Simulation summary

PBEsol, with HSE06's band energies predicts that cubic boron nitride (carriers: holes) has a full-matrix-element hole mobility along the axis where it is largest of 370 cm²/Vs, a weighted hole mobility μ(m*$_{DOS}$/m$_{e}$)^(3/2) of 890 cm²/Vs, a momentum relaxation time τ$_{m}$ for holes of 160 fs, an absolute value of the Seebeck coefficient S at p = 10¹⁸ cm⁻³ (p-type, same model) of 560 uV/K, a relative contribution of acoustic modes to the resistivity of holes, to the nearest 5% of 75 % and a hole density-of-states effective mass (HSE06 bands) of 1.79 m₀. PBEsol, with HSE06's band energies predicts that hexagonal Ga$_{2}$AlP$_{3}$ [P6$_{3}$mc, hexagonal] (carriers: holes) has a full-matrix-element hole mobility along the axis where it is largest of 190 cm²/Vs, a basal-plane hole mobility (tetragonal, trigonal or hexagonal crystal) of 190 cm²/Vs, a μ$_{h}$ along c (tetragonal, trigonal or hexagonal) of 120 cm²/Vs, a weighted hole mobility μ(m*$_{DOS}$/m$_{e}$)^(3/2) of 110 cm²/Vs, a momentum relaxation time τ$_{m}$ for holes of 78 fs and an absolute value of the Seebeck coefficient S at p = 10¹⁸ cm⁻³ (p-type, same model) of 430 uV/K. PBEsol, with HSE06's band energies gives InAlSb2 [I-42d] (carriers: holes) a full-matrix-element hole mobility along the axis where it is largest of 490 cm²/Vs, a basal-plane hole mobility (tetragonal, trigonal or hexagonal crystal) of 490 cm²/Vs, a μ$_{h}$ along c (tetragonal, trigonal or hexagonal) of 490 cm²/Vs, a weighted hole mobility μ(m*$_{DOS}$/m$_{e}$)^(3/2) of 170 cm²/Vs, a momentum relaxation time τ$_{m}$ for holes of 100 fs and an absolute value of the Seebeck coefficient S at p = 10¹⁸ cm⁻³ (p-type, same model) of 380 uV/K.